DFT results

Crystal; Space group; System; Method; Surface energy [J/m²]
Fe4Al3Ge(100) surface; P4/mmm, no. 123; outermost layer half a plane of Fe, subsurface Al3Ge; DFT (r2SCAN); 2.0
Bi6WO12; R-3; (14-50) surface, ending in 2 Bi (out of Bi6WO4) over 2 O, 2 O, Bi4WO4 (out of Bi6WO4) and 2 O; DFT (r2SCAN); 0.3
SrV4O10(01-1) surface; P-1, no. 2; outermost layer O (out of VO), subsurface V (out of VO) and O; r²SCAN+U; 0.8
L12 HoAl3(111) surface; -; outermost layer HoAl3, subsurface HoAl3; DFT (r2SCAN); 1.4
Ti5Ge4(010) surface; Pnma, no. 62; outermost layer Ge, subsurface Ti; DFT (r2SCAN); 1.6
Ti3VC2(010) surface; Imma, no. 74; outermost layer Ti, subsurface TiVC2; DFT (r2SCAN); 2.6
LaPd2As2; I4/mmm; (001) surface, ending in half a plane of La over As; DFT (r2SCAN); 1.1
Y2Rh2In(112) surface; Immm, no. 71; outermost layer Rh, subsurface Y; DFT (r2SCAN); 1.2
BaRhIn2(001) surface; Cmcm, no. 63; outermost layer In, subsurface BaRh; DFT (r2SCAN); 0.9
TmCuAs2; P4/nmm; (102) surface, ending in CuAs over Tm; DFT (r2SCAN); 0.9
Sc4O(001) surface; Cmce, no. 64; outermost layer half a plane of O, subsurface Sc; DFT (r2SCAN); 1.4
Ba3IrO7(001) surface; P4/mbm, no. 127; outermost layer half a plane of Ba2O, subsurface 2 O; DFT (r2SCAN); 0.9